With PBE+D3, we obtain for perovskite potassium magnesium hydride (ε<sub>biax</sub> = +0.75% in the (001) plane) a lowest optical phonon at the zone centre (negative if imaginary) of 177.5 cm⁻¹.